Calculated properties

CsCl-type AgI in Pm-3m by LDA → calculated electronic band gap 0.0 eV [experiment: AgI (phase not stated): band gap 2.8 eV (298 K)]
beryllium cadmium mercury telluride (BeCd2HgTe4) in Pm by PBE0@PBE → calculated electronic band gap 2.0 eV
NiCuAl2 intermetallic in P4/mmm, +3.6% (001) biaxial strain by PBE → min. optical phonon freq. at Γ (imag. as negative) 137.7 cm-1
NbNaO2S in P4/mmm, 5 GPa by optB88-vdW (remark: doubtful) → effective mass of electrons 0.25 m₀